the gas-phase abstraction Ga(C2H5)3 + O → Ga(C2H4)(C2H5)2 + OH was studied in transition-state theory with Eckart tunneling on ωB97M-V//ωB97X-D3(BJ) (remark: in ωB97M-V at 300 °C it's limited by collisions, so only an upper bound; overstated, as the saddle lies below the reactants; the pair may be trapped as a complex), where its log10 of the rate constant in cm³ molecule⁻¹ s⁻¹ (100 °C, high-pressure limit) equals -9.2, its log10 of the rate constant in cm³ molecule⁻¹ s⁻¹ (200 °C, high-pressure limit) equals -9.2, its log10 of the rate constant in cm³ molecule⁻¹ s⁻¹ (300 °C, high-pressure limit) equals -9.1 and its log10 of the rate constant in cm³ molecule⁻¹ s⁻¹ (400 °C, high-pressure limit) equals -9.1.